According to PET-OMAD-S (machine-learned potential), K6ZnS4 (space group P63mc) has a formation enthalpy of -1.10 eV atom⁻¹.